Computed values

When an O atom (bonded to 1 In and 2 Ga; 3.83 Å from the defect) at interstitial H (charge -1; as a hydroxyl; nearest metals In at 2.5 Å, Zn at 2.7 Å, Zn at 2.7 Å, In at 3.6 Å and Ga at 3.6 Å) in amorphous InGaZnO4 with a low mass density of 4.75 g cm⁻³ is calculated with r2SCAN (remark: such values missed their lab check; a learned potential made the glass; metals trap two of the electrons, and in HSE06 such forms are almost never as stable as charge +1), the ¹⁷O quadrupole coupling C_Q (eQV_zz/h) is -5.45 MHz and the quadrupole asymmetry parameter η is 0.76.